Calculated properties

## 6H-rubidium manganese trichloride
r2SCAN+U+rVV10 results
mean atomic volume: 25.9 Å³ per atom

## cadmium germanium phosphide chalcopyrite
r2SCAN shifted to the HSE06 gap results
real part of the refractive index at 589 nm with the electric field perpendicular to c: 3.76
nc(589 nm): 3.79
experiment: refractive index 3.4403 (at 850 nm, in the basal plane, 300 K), refractive index 3.4942 (at 850 nm, along c, 300 K)

## K2Ag2TiTe4 (C222)
r2SCAN+rVV10 results
electron mass parallel to the a-axis: 0.74 m_0
effective mass of electrons along the crystallographic b axis: 1.1 m_0
effective electron mass in the c direction: 1.1 m_0

## CsRb(O2)2 (C2/m)
r2SCAN results
magnetic moment per atom: 0.33 μB per atom

## GeOSe (P21/c)
r2SCAN+rVV10 shifted to the HSE06 gap results
index of refraction along b at a wavelength of 589 nm: 1.95
n (λ = 589 nm, E nearly ⊥ bc): 2.20
refractive index n for 589 nm light polarised at 3° to the c axis: 2.59

## Th2RuCl2 (R-3m)
r2SCAN+rVV10 results
mean atomic volume: 27.6 Å³ per atom

## LaYPd4 (Cmcm)
r2SCAN results
NN Pd–Pd separation: 2.72 angstrom
minimum yttrium–palladium bond distance d_min: 2.93 angstrom
minimum lanthanum–palladium bond distance d_min: 2.94 angstrom

## Cu2MgSnSe4 (copper magnesium tin selenide) (Pmn21)
r2SCAN shifted to the HSE06 gap results
real part of the refractive index for E ∥ a at 589 nm: 2.86
index of refraction along b at a wavelength of 589 nm: 3.33
nc(589 nm): 3.08

## Sr2MgPt2Sn3 (Cm)
r2SCAN results
remark: metallic, and in good metals electrons carry most of the heat
B/G ratio: 1.75
compressional wave velocity: 3.59 km s⁻¹
vt: 2.05 km s⁻¹
average sound velocity: 2.27 km s⁻¹
Debye characteristic temperature: 233 K
minimum lattice contribution to the thermal conductivity: 0.51 W m⁻¹ K⁻¹

## beta-IrSn4
r2SCAN results
mean imaginary part of the interband dielectric function from 800 to 2500 nm: 40

## Ho2Cu(SO4)2(TeO3)2 (P-1)
r2SCAN+U results
Vzz(Cu): -18.6 ×10²¹ V/m²
Cu quadrupolar asymmetry parameter ηQ: 0.44
unsigned quadrupole coupling constant (QCC) of Cu: 98.8 MHz
highest-frequency Cu NQR line: 51.0 MHz
Vzz(Te): -49.5 ×10²¹ V/m²
Te quadrupolar asymmetry parameter ηQ: 0.19

## NiGe2 (nickel digermanide) (C2/m)
r2SCAN results
unscreened Drude plasma energy: 5.07 eV
lowest bare plasma energy over all polarisations: 3.56 eV
first (lowest) plasmon energy: 18.20 eV
localised surface plasmon Q factor (−ε1/ε2) for 633 nm light: 0.05
solar absorptivity of the opaque material: 38 %
VLT (10 nm film): 16 %

## NiAs-type chromium monotelluride
r2SCAN results
Cr spin moment magnitude (with SOC): 3.86 Bohr magnetons
Te spin moment magnitude (with SOC): 0.15 Bohr magnetons
total spin mag. moment incl. SO coupling: 4.00 μB per formula unit

## K3Hg2PtO6 (C2/m)
HSE06 results
magnitude of the largest Pt magnetic moment within atomic spheres: 0.29 Bohr magnetons
magnitude of the largest O magnetic moment within atomic spheres: 0.11 Bohr magnetons

## Fr2CaH4 (I4/mmm)
r2SCAN shifted to the HSE06 gap results
real part of the refractive index at 589 nm with the electric field perpendicular to c: 1.85
nc(589 nm): 1.84

## InZr4S8 (R-3m)
r2SCAN+rVV10 results
mean atomic volume: 24.9 Å³ per atom